## Zn2SiGeSe6 [R3], -1.5% uniaxial strain along [0001]
r2SCAN+D3(BJ) results
a: 6.371 Å
c lattice constant: 18.40 Å
calculated density: 5.431 g/cm^3
nearest-neighbor distance averaged over all atoms: 2.398 Å
shortest Si–X distance (X in the first shell): 2.467 Å
distance from Si to its farthest first-shell neighbor: 2.474 Å